| Compound | Space group | System | Functional | Remark | Result |
|---|---|---|---|---|---|
| ZrS3 | Cmcm | - | r2SCAN+D3(BJ) | - | mean electron mass 0.77 electron masses |
| TiRh7 | Fm-3m | +2% equibiaxial strain in (110) | DFT-LDA | doubtful: the k-mesh, or the interpolation on it, may be too coarse | density of states within about 0.2 eV of the Fermi level 0.947 states/eV per atom |